DFT results

Crystal, Space group, Case, Functional, Remark, Result
ordered Hf1.5Zr0.5Rh, "P4/mmm, no. 123", "neutral zirconium antisite on the hafnium site (Zr_Hf) (13-fold site), 24-atom cell", DFT (r2SCAN), -, electronic density of states near the Fermi level (within about 0.4 eV) 0.789 states/eV per atom
WNb2HfC4, "Cm, no. 8", -, vdW-DF2, -, atomic volume 12.0 Å^3/atom
Ta3W3B4, C2, "neutral B vacancy (site 2 of 3), 30-atom cell, from the pure elements", SOGGA11, doubtful: it includes the strain energy of another functional's geometry, formation energy E_f 1.61 eV
Ga2AlB2P5, Cm, "S substituting for P (site 5 of 5), 20% S", DFT (r2SCAN), -, calculated largest gap near EF 0.661 eV; calculated HOMO-LUMO gap 0.000 eV
Cu2BaTe2, "Pnma, no. 62", -, DFT (r2SCAN), -, atomic volume 25.9 Å^3/atom
Cu3BaO4, "Cmmm, no. 65", "germanium replacing copper (Ge_Cu) (site 2 of 2), 1 in 12", r²SCAN+D3(BJ)-ATM, doubtful: it includes the strain energy of another functional's geometry, ΔE_sub -0.20 eV
Ni3Pt3Fe, "Cm, no. 8", -, DFT-PBEsol, -, magnetization M 0.80 Bohr magnetons per atom
Ba2H2BrCl3, "Pm, no. 6", -, DFT (r2SCAN), -, ΔHf -2.14 eV per atom